* ScAl (space group Pm-3m), Au diffusion by exchange with a vacancy, on Sc's site, paired with a vacancy of Sc: RPBE on r2SCAN geometries (remark: the same calculation in r2SCAN missed its lab check; the whole cell distorts, so it may depend on the cell's size; an upper bound) activation energy of diffusion at a fixed vacancy concentration 0.96 eV
* 2H-moly disulfide (space group P6$_3$/mmc), C–W complex (CS–WMo), 2H polytype, at the measured lattice, charge -1, Cs symmetry, local vibrational mode: the 3rd highest of 3: r2SCAN meta-GGA proportion of the vibrational mode's kinetic energy localised on the carbon of the defect 0.93, squared amplitude of the normalized mass-weighted eigenvector on a Mo atom 2.05 Å from the defect C 0.03, angle of the mode eigenvector to the crystallographic c axis at the defect's carbon atom 79 degrees
* aqueous conversion of [Hf(C6H4O2)2(H2O)3] (distorted pentagonal bipyramidal, singlet, ligand bound by 4 phenolic O) to [Hf(C6H4O2)(C6H5O2)(OH)(H2O)3] (pentagonal bipyramidal, singlet, ligand bound by 3 phenolic O, protonated at phenolic O), balanced by liquid water; ligand, in any protonation state: catecholate: ωB97M-V/SMD//B3LYP-D4 with no outer waters (remark: not checked against measurements) ΔG⦵ at 25 °C 12.2 kJ/mol
* beta-ZrF$_4$ (100), ligand transfer F* + CH3COCl → Cl* + CH3COF, which hands Cl to a top Zr atom (originally bonded to 6 F), 1.54 nm² cell: transition-state theory on rev-vdW-DF2//r2SCAN+rVV10 (remark: r2SCAN+rVV10 missed its lab check on barriers; a higher saddle may lie on the way; a lower path may exist; the products lie above the transition state) log10 of the reaction rate per free site (s⁻¹) from the gas at 1 Torr and 150 °C 0.2, log10 of the reaction rate per free site (s⁻¹) from the gas at 1 Torr and 250 °C 0.2, log10 of the reaction rate per free site (s⁻¹) from the gas at 1 Torr and 350 °C 0.3, lg(k/s⁻¹) at 150 °C, reactant already adsorbed 1.5, lg(k/s⁻¹) at 250 °C, reactant already adsorbed 3.8, lg(k/s⁻¹) at 350 °C, reactant already adsorbed 5.3
* Ge vacancy near the interface of a pseudomorphic Ge layer grown on Si(001), 5.1 Å into the Ge from interface 1, at a site bonded to 4 Ge: HSE06 hybrid DFT (remark: one site in one model) total spin moment in charge state 0 0.00 μ_B, R$_{min}$(Ge-Ge) across the vacancy (charge 0) 2.80 Å
* amorphous SiO2 with 4.1 OH per nm², band of the C-C stretch of CH bonded to two C and Ru (the lower in wavenumber of 2 such; one mode per cell) at the reacting site before the step O-H* + O-Ru(C5H5)* → (O)2Ru* + CpH (earlier: RuCp2 binds at O-H and loses Cp as CpH), 1.5 nm² cell: rev-vdW-DF2 (remark: such values missed their lab check in r2SCAN+rVV10; one small patch, and a learned potential made the glass) harmonic frequency ω 1095 cm⁻¹
* amorphous indium-zinc oxide (5:1 In:Zn), O atom (neighbours In at 2.06 Å (which has 4 O), In at 2.13 Å (6 O), In at 2.13 Å (6 O), In at 2.46 Å (6 O)), defect-free, quenched sample 5, 1 eV broadening, energy scale calibrated to ZnO's measured peak: LAK with a full core hole on r2SCAN geometries (remark: such values missed their lab check; a learned potential made the glass) O K-edge onset energy (σ = 0.25 Mb) 531.11 eV, O K-edge absorption centroid position in the 528–548 eV window 538.46 eV, location of the 1st of 2 maxima in the O K-edge absorption cross-section 534.2 eV, energy of the 2nd of 2 peaks in the O K-edge XANES 539.5 eV
* polar orthorhombic (Pca21) Hf0.5Zr0.5O2 with N on 3.12% of the anion sites and compensating vacancies on 1.56% of the O sites, (111) film at +2% biaxial strain, one quasi-random Hf16Zr16O61N2 cell, uniform polarization reversal with the polar and spacer layers swapping roles: DFT-LDA (remark: the same calculation in r2SCAN+rVV10 missed its lab check; real films switch at far lower fields) intrinsic E$_c$ from the steepest slope of the path (forward) 9.3 MV/cm, backward intrinsic coercive field (maximum-slope estimate from the switching path) 5.2 MV/cm
* clean Si(111)-2×2 with adatoms, reaction Si3H8(g) → SiH(SiH3)2* + H* (dissociative adsorption; SiH(SiH3)2 goes to the Si adatom and H to the Si rest atom) at an adatom and the nearest rest atom (bare Si and bare Si), 1.54 nm² cell: HSE06-D3(BJ)//r2SCAN+rVV10 (remark: not checked against measurements) E$_{ads}$ before reaction (negative = bound) -0.63 eV, energy of reaction from isolated reactants to product -2.48 eV
* Ru in fcc Ir: grain-boundary diffusion, Σ9 (221)[1-10] symmetric tilt: RPBE (remark: the same calculation in r2SCAN missed its lab check) ΔE$_{sub}$ of Ru relative to the most stable Ru state there 0.00 eV, ΔE(Ru_Ir–V_Ir) vs. the lowest-energy Ru configuration there 1.31 eV
* hexagonal gallium mononitride, Cd–Cd complex (CdGa–CdGa), in its lowest form at each charge: DD-r2SCAN (remark: not checked against measurements) (0/−) acceptor level above the valence band 0.67 eV, ∂(ε(0/-1) − E$_{VBM}$)/∂P 1 meV/GPa, pressure coefficient of E$_C$ − ε(0/-1) 36 meV/GPa
* [In(C$_3$H$_4$N$_2$)$_2$(OH)(H$_2$O)$_3$]²⁺ dissolved in water, octahedral, singlet, ligand bound by 2 ring N, protonated at ring N ×2; ligand, in any protonation state: imidazole: ωB97M-V/SMD//B3LYP-D4 with 12 explicit outer waters (remark: a structure keeps a stray imaginary mode) Σq_IAO(outer H2O) 0.43 e